DFT results

Compound & Space group & System & Theory & ²⁷Al CQ [MHz] & N↑ − N↓ in the atom's Voronoi cell [electrons] \\
\hline
α-aluminium oxide & R3̄c, no. 167 & substitutional chromium impurity at the aluminum site, charge +1, spin 1, about C1 symmetry, nucleus: Al with 6 O at 1.85 to 1.96 Å, 3.26 Å from the atom with the most spin, mean of 2 alike & DD-PBE0 on HSE06 geometries & -1.78 & 0.003 \\